PBEsol ΔSCF on r²SCAN+rVV10 geometries run on p(2×1)-O/Mo(110) (0.5 ML, threefold hollow), surface Mo atom (bonded to 10 Mo, and to O and N of the adsorbate; 1.1 Å below the adsorbate-free surface's top heavy atom; Mo-Mo 2.63 to 3.20 Å, Mo-adsorbate O 2.02 Å, Mo-adsorbate N 2.14 Å) beside intact adsorbed NO, surface coverage 0.89 nm⁻² (remark: a bond of the surface opens) finished: core-level Mo 3d5/2 binding energy (from the Fermi level, calibrated to one measured line) = 228.06 eV, core-level Mo 3d5/2 binding-energy shift (relative to the substrate's own line) = 0.17 eV